Simulation summary

a collision-limit estimate on ωB97M-V//PBE0-D3(BJ) with Lindemann falloff run on the gas-phase reaction CH2CHCHCCH2 → CH2CHCHCCH + H (remark: not checked against measurements) finished: common logarithm of an upper bound to k in s⁻¹ at 300 °C, N₂ bath gas at 100 Pa = -15.2
HSE06 run on cubic Sc₂O₃ in Ia-3, Cuᵢ (remark: the guest may have taken a host atom's site; this charge state isn't settled) finished: nearest-neighbor Cu-O distance (charge state -1) = 1.95 Å
HSE06 on r2SCAN geometries run on amorphous In-Ga-Zn oxide (In:Ga:Zn = 5:1:3), O atom (bonded to 2 In and 1 Zn; 3.91 Å from the defect) at interstitial H (charge -1; as H on metal; nearest metals In at 1.8 Å, Ga at 2.0 Å, Ga at 2.6 Å, Zn at 2.8 Å and In at 3.4 Å) (remark: such values missed their lab check; a learned potential made the glass; usually not the lowest form at this charge) finished: ¹⁷O quadrupolar coupling constant C_Q = 4.00 MHz
transition-state theory on rev-vdW-DF2//r2SCAN+rVV10 (no better than guessing on published processes) run on TiN(111) bearing a full monolayer of O on the next N sites, one third of them capped with H, vs. amorphous SiO₂ at 4.1 OH/nm², initial uptake of MoOF4 with no inhibitor, precursor pressure of 10 Pa (remark: this method missed its lab check on sticking probabilities; first steps on ideal surfaces, not a film's selectivity; one patch of a glass that a learned potential made; the slab has a lower form; this approach missed its lab check on selectivity) finished: base-10 logarithm of the oxidized-TiN-to-SiO₂ uptake rate ratio at 250 °C = 0.7, base-10 logarithm of the oxidized-TiN-to-SiO₂ uptake rate ratio at 400 °C = 1.5, base-10 logarithm of the oxidized-TiN-to-SiO₂ uptake rate ratio at 550 °C = 2.0
HSE06 on r2SCAN geometries run on amorphous InGaO_x (In/Ga = 3/1), In atom (neighbours O at 2.07, 2.10, 2.13, 2.17, 2.19 and 2.37 Å; nearest metal Ga at 3.09 Å; 5.01 Å from the defect) at an O vacancy (charge +1; the missing O was bonded to 3 In and 1 Ga; nearest metals In at 2.1 Å, In at 2.1 Å, Ga at 2.4 Å, In at 2.6 Å and In at 3.6 Å) (remark: not checked against measurements; a learned potential made the glass; it may ionize in a larger cell; this method's Ga and In couplings were 30 to 70% too small in two measured radicals; the isotropic part lacks core polarization; this form is never the stable one in HSE06) finished: isotropic ¹¹⁵In HFCC = 107 MHz, A_min(¹¹⁵In) (hyperfine principal value of smallest magnitude) = 103 MHz, ¹¹⁵In HFCC (intermediate-magnitude principal component) = 104 MHz, ¹¹⁵In HFCC (largest-magnitude principal component) = 113 MHz
RPBE on rescaled rev-vdW-DF2 geometries run on one iodine atom incorporated in MnP-type RhSi at the rhodium lattice site 0.5 Å below the (011) surface terminated by silicon, iodine atom shifts off its nominal site on relaxing, crystal axes b < a < c (remark: the same calculation in rev-vdW-DF2 missed its lab check on pure metals) finished: incorporation energy of I in place of Rh (I supplied by gaseous HI minus ½ H₂, displaced atom going to crystalline Rh) = 1.16 eV
r2SCAN+rVV10 run on MgCp2 adsorbed on β-Si3N4(0001) with 6.0 NH2 and 6.0 NH per nm², intact molecule, surface coverage 0.67 nm^-2 (remark: partly dissociated, with a bond stretched by over 18%) finished: E_def,surf = 0.25 eV, E_def(adsorbate) = 1.27 eV, interaction energy of the deformed adsorbate and surface = -2.25 eV, ΔEc,nl on adsorption (nonlocal dispersion term) = -0.51 eV
r2SCAN+rVV10 run on Cu(100) with 1/4 ML of substitutional Sn in the topmost layer (remark: the added element's arrangement is assumed) finished: d-band centroid of outermost-layer Cu measured from the Fermi level = -2.80 eV
r2SCAN+rVV10 run on a (001) superlattice of rutile TiO2 and SnO2, 2 and 1 cation planes in turn, stress-free, space group P21/c (remark: not checked against measurements; the rutile cell can't hold a distortion that may lower it) finished: average bond length at the Ti sites = 1.959 Å, length of the shortest bond to any titanium atom = 1.918 Å, effective coordination number (ECN) of titanium = 5.9, maximum displacement of titanium atoms from their ideal sites = 0.07 Å, average bond length at the Sn sites = 2.053 Å, length of the shortest bond to any tin atom = 2.049 Å
r2SCAN run on N occupying the oxygen site in a-InGaZnO₄, O position, pre-defect bond distances (Å): 1.90 (Ga), 2.13 (Zn), 2.18 (In), 2.25 (In) (remark: a learned potential made the glass; not checked against measurements, and a related check on crystals missed; a single hole may be bound too weakly; one site in one model) finished: effective two-electron correlation energy (U_eff) = 0.16 eV
LDA run on wurtzite ZnO with Cd on 25% of the cation sites, stress-free, one quasi-random Zn36Cd12O48 cell, uniform polarization reversal through the layered hexagonal structure (remark: not checked against measurements) finished: energy barrier for polarization reversal = 108.9 meV per formula unit, total energy change on polarization reversal with the dopant configuration frozen = 0.7 meV per formula unit, spontaneous polarization Ps (half the switched charge along c) = 82.1 μC cm⁻²
ωB97M-V//ωB97X-D3(BJ) run on gas-phase ion-pair formation e⁻ + Si(NMe2) → Si⁺ + NMe2⁻ + e⁻ (remark: not checked against measurements) finished: thermochemical threshold Eth(0 K) = 11.36 eV
CCSD(T)//ωB97X-D3(BJ) run on gas-phase DEA reaction InClI₂ + e⁻ → InI₂⁻ + Cl (remark: not checked against measurements) finished: thermochemical threshold Eth(0 K) = 0.29 eV
ωB97M-V//ωB97X-D3(BJ) run on the gas-phase dissociative ionization e⁻ + SiMe2(NHSiMe3) → SiMe2 + NHSiMe3⁺ (rearranged) + 2 e⁻ (remark: not checked against measurements) finished: thermochemical threshold Eth(0 K) = 9.19 eV
ωB97M-V//ωB97X-D3(BJ) run on gas-phase dissociative ionization e⁻ + AlH(SiMe3) → AlH⁺ + SiMe3 + 2 e⁻ (remark: not checked against measurements) finished: thermochemical threshold Eth(0 K) = 9.58 eV
RPBE//r2SCAN+rVV10 run on bare Mo(110), inhibitor layer of 1-hexyne (bound by BuCCH → C6H9* + ½ H2), 1.54 nm² cell (remark: r2SCAN+rVV10 missed its lab check on layers' densities and losses) finished: stepwise reaction energy per added molecule for a coverage increase from 3.9 to 4.6 molecules/nm² = -1.85 eV, stepwise reaction energy per added molecule for a coverage increase from 4.6 to 5.2 molecules/nm² = 0.18 eV, stepwise reaction energy per added molecule for a coverage increase from 5.2 to 5.9 molecules/nm² = 0.35 eV, stepwise reaction energy per added molecule for a coverage increase from 5.9 to 6.5 molecules/nm² = 2.82 eV